DFT results

crystal & case & theory & remark & result \\
\hline
a-InGaZnO₄ (cooling rate 270 K/ps) & Ga atom (bonded to 4 O; 2.93 Å from the defect) at interstitial H (charge -1; as H on metal; nearest metals Zn at 1.7 Å, In at 1.9 Å, Ga at 2.9 Å, In at 3.1 Å and Ga at 3.5 Å) & LAK on r2SCAN geometries & such values missed their lab check; a learned potential made the glass; usually not the lowest form at this charge; includes a lasting rearrangement of the glass & ⁷¹Ga NMR quadrupolar coupling parameter C_Q 17.1 MHz \\
SiOCH, modeled as methylated amorphous SiO₂ with 2.8 Si-CH₃ and 1.4 OH per nm² & reaction MeSH → SMe* + H* (by S-H scission, opening one of the surface's Si-O bonds; MeSH = methanethiol), surface cell area 1.45 nm² & rev-vdW-DF2//r2SCAN+rVV10 & not checked against measurements; one patch of a glass that a learned potential made; the slab may have a lower form & energy of the adsorbed products relative to the separated reactants -0.11 eV \\